DFT results

hexagonal Hf4SnC2Se(11-20) surface (space group P-6m2) (8.4 Å film) was studied in HSE06, where its near-Fermi-level density of states (DOS, window half-width ≈ 0.2 eV) equals 0.341 states/eV per atom.
A neutral P-on-Se antisite (site 2 of 2) in Y6GeP2Se3 (space group P-1) (36-atom cell, from the pure elements) was studied in r2SCAN+rVV10, where its formation energy E_f equals 0.54 eV.